DFT results

TbFe(CN)6·4H2O (Cmcm) was studied in r2SCAN+rVV10, where its Vzz(Fe) equals 11.0 ×10²¹ V/m² and its ηQ(Fe) equals 0.92.